Computed values

Formula  Symmetry  Case  Theory  Result
Ge2NiPd  Pmn21  +2% uniaxial strain along [001], other dimensions held  PBE  mean density of states in a window of roughly ±0.2 eV centred on E_F 0.329 states/eV per atom
Al2W  Fm-3m  -  PBE  mean density of states in a window of roughly ±0.2 eV centred on E_F 1.152 states/eV per atom; Fermi velocity averaged over the Fermi surface 3.758 10⁵ m/s
Cr2MoN4W  Pmm2  -1.5% biaxial strain in the (001) plane  PBEsol  mean density of states in a window of roughly ±0.2 eV centred on E_F 0.654 states/eV per atom; spin polarization P close to the Fermi level 11.73 %; maximum site-projected spin moment 0.713 μ_B; strain energy E_s 10.85 meV/atom; average in-plane stress (tensile positive) -12.98 GPa
HfS2Se2Sn  -  2D form, -0.8% biaxial strain in its plane  PW91  mean density of states in a window of roughly ±0.2 eV centred on E_F 0.140 states/eV per atom